Formula; Symmetry; Theory; Result
K1 Na1 O3 Te1; R3c, No. 161; r2SCAN+rVV10; cell volume per atom 16.8 Å³/atom
F1 O1 Sb1; P212121, No. 19; r2SCAN+rVV10; "mean refractive index change per unit pressure 45.06 10⁻³ per GPa; maximum stress-optic constant C 21.9 per TPa; maximum acousto-optical figure of merit n⁶p²/(ρv³) for longitudinal sound waves 60.8 10⁻¹⁵ s³/kg; maximum Brillouin figure of merit n⁷p²/(ρv) 720.6 10⁻⁹ m² s/kg"
Au3 Pd1; I4/mmm, No. 139; r2SCAN meta-GGA; magnetic moment 0.00 μ_B/atom
K1 La1 Se2; R-3m, No. 166; r2SCAN+rVV10; "average sound velocity v_m 2.48 km s⁻¹; maximum sound velocity over all directions 4.37 km s⁻¹; lowest elastic wave velocity along any direction 1.95 km s⁻¹; acoustic impedance Z (polycrystal) 17.1 MRayl; Cahill minimum thermal conductivity κ_min at 300 K 0.45 W m-1 K-1"
La4Bi2O6(SO4)Se2; P1; r2SCAN meta-GGA; cell volume per atom 18.5 Å³/atom
Al3 Sc1; I4/mmm, No. 139; r2SCAN with the coupling to phonons; r2SCAN Sommerfeld coefficient 5.06 mJ/(mol K²)
Al1 Ga1 O8 V2; Cm, No. 8; DFT (PBE); "ion-clamped dielectric constant 5.20; lowest optical phonon frequency at Γ 116 cm-1; maximum phonon frequency ω_max at Γ (with NAC) 1030 cm-1; Δn(0) 3.64; lowest polar phonon frequency 116 cm-1"
As1 I1 Te1; Pnma, No. 62; r2SCAN+rVV10; magnetic moment 0.00 μ_B/atom